According to r2SCAN, W substituting for Al at the Σ7 (321)[-111] symmetric tilt grain boundary in CsCl-type RuAl (substituting for Al 2.9 Å from the boundary plane, one solute atom per 1.00 nm²) (remark: not checked against measurements) has an impurity segregation energy with respect to a substitutional lattice site in bulk RuAl (negative if bound) of 0.19 eV.